- the gas-phase ion-pair formation e⁻ + AcOtBu → (CH3)3COCO⁺ (as loosely held pieces) + CH3⁻ + e⁻, parent molecule: tert-butyl acetate: ωB97M-V//ωB97X-D3(BJ) (remark: not checked against measurements) thermochemical onset at 0 K 9.52 eV
- the gas-phase ion-pair formation e⁻ + Ni(EtCp)F → NiF⁻ + EtCp⁺ + e⁻: PBE0-D3(BJ)//ωB97X-D3(BJ) (remark: not checked against measurements; a ground state's spin is unsure) thermochemical onset at 0 K 9.94 eV